Computed values

Formula & System & Theory & Remark & Result \\
\hline
CH$_{2}$CO* → CHCO* + H* on Ir(111) & - & harmonic transition-state theory on rev-vdW-DF2 & this method missed its lab check on barriers & decadic logarithm of the forward rate coefficient in s⁻¹ at 200 °C 10.8; decadic logarithm of the forward rate coefficient in s⁻¹ at 300 °C 11.3; decadic logarithm of the forward rate coefficient in s⁻¹ at 400 °C 11.7; base-10 logarithm of the per-site reverse rate constant in s⁻¹ at 300 °C and unit coverages 7.5; log10 of the reaction probability per gas-surface collision at 300 °C 0.0 \\
N(CH$_{3}$)$_{2}$* → CH$_{3}$NCH$_{2}$* + H* on Mo(321) & - & harmonic transition-state theory on RPBE//rev-vdW-DF2 & - & decadic logarithm of the forward rate coefficient in s⁻¹ at 200 °C 7.9; decadic logarithm of the forward rate coefficient in s⁻¹ at 300 °C 8.8; decadic logarithm of the forward rate coefficient in s⁻¹ at 400 °C 9.4; base-10 logarithm of the per-site reverse rate constant in s⁻¹ at 300 °C and unit coverages 6.4 \\
surface reaction BOC(CF$_{3}$)(CHC(CF$_{3}$)(O))(ads) → hfac(ads) + B(ads) on Ru(0001) & hfac: hexafluoroacetylacetonate & harmonic transition-state theory on optB88-vdW//rev-vdW-DF2 & the same calculation in rev-vdW-DF2 missed its lab check on barriers; the barrier may be too low, as DFT didn't follow the whole path & decadic logarithm of the forward rate coefficient in s⁻¹ at 200 °C 0.4; decadic logarithm of the forward rate coefficient in s⁻¹ at 300 °C 2.5; decadic logarithm of the forward rate coefficient in s⁻¹ at 400 °C 4.1; base-10 logarithm of the per-site reverse rate constant in s⁻¹ at 300 °C and unit coverages 6.8 \\
BOC(CH$_{3}$)(CHC(CH$_{3}$)(O))_ad → acac_ad + B_ad on rhodium (211) & acac: acetylacetonate & harmonic transition-state theory on optB88-vdW//rev-vdW-DF2 & the same calculation in rev-vdW-DF2 missed its lab check on barriers & decadic logarithm of the forward rate coefficient in s⁻¹ at 200 °C 0.3; decadic logarithm of the forward rate coefficient in s⁻¹ at 300 °C 2.6; decadic logarithm of the forward rate coefficient in s⁻¹ at 400 °C 4.2; base-10 logarithm of the per-site reverse rate constant in s⁻¹ at 300 °C and unit coverages 5.3 \\